Formula & Symmetry & Functional & Remark & (ρ₀λ)_a, constant mean free path [×10⁻¹⁶ Ω m²] & ρ₀λ product along b (constant mean free path approximation) [×10⁻¹⁶ Ω m²] & Resistivity–mean free path product for transport along c, constant-λ approximation [×10⁻¹⁶ Ω m²] & Orientation-averaged ρ₀λ figure of merit in the constant-mean-free-path approximation [×10⁻¹⁶ Ω m²] \\
\hline
Ca$_{2}$Pt$_{2}$Cd & No. 71 & HSE06 & not checked against measurements & 11.4 & 14.6 & 20.6 & 14.6 \\